compound  space group  system  method  calculated max. energy gap near EF [eV]  calculated HOMO-LUMO gap [eV]
Bi4O11Ta2  P-1, no. 2  Cd(Bi) (site 3 of 4), substitution level 1/8  MS1  2.139  0.257
alamosite (O3PbSi)  -  Va(Pb)⁰ (site 3 of 3), simulation box of 60 atoms  HSE06  3.804  0.049